Calculated properties

Sr3Pd4Sn7 [P-1] by hybrid DFT (HSE06) => density of states within about 0.4 eV of the Fermi level 0.370 states/eV per atom
Ti4SnTe8 [I-4m2], neutral Te vacancy (V_Te) (3-fold site), 26-atom supercell by TM => density of states within about 0.4 eV of the Fermi level 0.561 states/eV per atom, spin polarisation near the Fermi level 40.93 %, net spin moment of the cell 6.347 μB, largest spin moment on one atom 0.785 μB
Co4NiSi5 [P4/m], Ag substitutional on Ni (Ag_Ni), site fraction 1/4 by DFT (r2SCAN) (remark: doubtful: the cells may differ in a second way, such as a distortion that only some of them made, so their differences needn't come from the stated change) => density of states within about 0.4 eV of the Fermi level 0.422 states/eV per atom, spin polarisation near the Fermi level -12.13 %, net spin moment of the cell 6.544 μB, largest spin moment on one atom 0.482 μB
Sc6Ga2O [Fm-3m] by DFT (PBEsol) => density of states within about 0.4 eV of the Fermi level 0.967 states/eV per atom, shear modulus (Hill average) 48.61 GPa, Young's modulus (Hill average) 122.9 GPa, elastic constant C11 138.5 GPa, elastic constant C12 61.14 GPa, elastic constant C44 56.64 GPa
Ti6CoS2 [P31m], neutral Ti vacancy (12-fold site), 27-atom cell by DFT (LDA) => density of states within about 0.4 eV of the Fermi level 0.887 states/eV per atom
Y4Ge2N [I4/mmm], Sn substitutional on Ge (Sn_Ge), site fraction 1/10 by r2SCAN+SOC => density of states within about 0.4 eV of the Fermi level 0.603 states/eV per atom
CdZr3 [Fmmm] by OFR2 => density of states within about 0.4 eV of the Fermi level 0.958 states/eV per atom
Zr5Pb3Te [P63/mcm], neutral Zr vacancy (7-fold site), 36-atom cell by rev-vdW-DF2 => density of states within about 0.4 eV of the Fermi level 0.570 states/eV per atom
Pd3CuO6 [R3], neutral Cu vacancy (V_Cu), 40-atom supercell by DFT (r2SCAN) => density of states within about 0.4 eV of the Fermi level 0.477 states/eV per atom
Ta2NbN3 [Amm2], O substitutional on N (O_N) (next to 6 Ta), 16.7% O substitution by MS2 => density of states within about 0.4 eV of the Fermi level 0.289 states/eV per atom
ScNi4Zn [F-43m] by hybrid DFT (HSE06) => density of states within about 0.4 eV of the Fermi level 0.415 states/eV per atom
Co2PdAu5Ni6 [C2] by DFT (r2SCAN) => density of states within about 0.4 eV of the Fermi level 0.916 states/eV per atom, spin polarisation near the Fermi level -65.29 %, largest spin moment on one atom 2.062 μB
YGeBi [Cmcm] by TM (remark: doubtful) => density of states within about 0.4 eV of the Fermi level 0.365 states/eV per atom
ordered Sn0.5Ge0.25Si0.25 [P63mc], neutral Ge-on-Si antisite (Ge_Si), 32-atom supercell by revTPSS => density of states within about 0.4 eV of the Fermi level 0.220 states/eV per atom
In2Ga2NSb3 [C2] by DFT (PBEsol) => density of states within about 0.4 eV of the Fermi level 0.173 states/eV per atom
Fe (iron) [Fm-3m] by DFT (PBEsol) => density of states within about 0.4 eV of the Fermi level 1.648 states/eV per atom, shear modulus (Hill average) 190.6 GPa, Young's modulus (Hill average) 477.3 GPa, elastic constant C11 476.1 GPa, elastic constant C12 242.7 GPa, elastic constant C44 264.9 GPa; vs measured: Fe (bcc, Im-3m): shear modulus = 81.6 GPa; Fe (phase not stated): Young's modulus = 205 GPa (polycrystal, average)